trigonal As₅Ga₅InSb in P3m1, trigonal, +2% biaxial strain in (0001), no Poisson relaxation / DFT (r2SCAN) / ⟨dNN⟩ 2.491 Å / distance from indium to the closest atom in its first coordination shell 2.610 Å / longest In bond length in the first coordination shell 2.842 Å
tetragonal Ga₂InN₄Sb in P4̄2m, tetragonal / GFN1-xTB (tight binding) / lowest ω_opt(Γ) (< 0 if imaginary) 70.47 1/cm
orthorhombic Fe₂GaO₄ (iron gallium oxide) in Imma, orthorhombic / DFT-PBE / mean atomic volume 10.7 Å3/atom
rhombohedral CNZr₃ in R3̄, rhombohedral / PET-MAD-S 1.6 (machine-learned potential) / E_form -1.26 eV per atom
trigonal intermetallic AgCu₂Al in P3m1, trigonal / LDA (VWN) / D(E) averaged from about 0.4 eV below to about 0.4 eV above EF 0.261 states/eV per atom
zinc-blende GaAs in F-43m, +1% biaxial strain in the (110) plane / DFT-PBEsol / theoretical density 5.219 g/cm^3 / ⟨dNN⟩ 2.458 Å / distance from arsenic to the closest atom in its first coordination shell 2.458 Å / longest As bond length in the first coordination shell 2.469 Å / εzz (z normal to the (110) plane) -0.518 % [measured: unstrained GaAs (zincblende, F-43m): density 5.316 g/cm³ (300 K)]
orthorhombic intermetallic FeCoPdNi in Pmmm, orthorhombic / DFT-PBEsol / longest Pd bond length in the first coordination shell 2.573 Å
hexagonal Os in P6₃/mmc, hexagonal / rev-vdW-DF2 / D(E) averaged from about 0.2 eV below to about 0.2 eV above EF 0.598 states/eV per atom / average Fermi velocity 7.889 10⁵ m/s
hexagonal InCuSc₂O₄ (indium copper scandium oxide) in P6̄m2, hexagonal, same cell size and shape as InCuGa₂O₄ / MACE-MPA-0 (machine-learned potential) / elastic stiffness c44 34.19 GPa / ν (Hill average) 0.352
tetragonal RuNiSi₂ (ruthenium nickel silicide) in P4/mmm, tetragonal, external pressure of 1.5 GPa / DFT (r2SCAN) / theoretical E_gap 0.00 eV
monoclinic B₃InN₄ in C2/m, monoclinic / optB88-vdW / D(E) averaged from about 0.4 eV below to about 0.4 eV above EF 0.108 states/eV per atom
orthorhombic KYHf₂S₆ (potassium yttrium hafnium sulfide) in Amm2, orthorhombic / DFT-PBEsol / E_form -1.54 eV per atom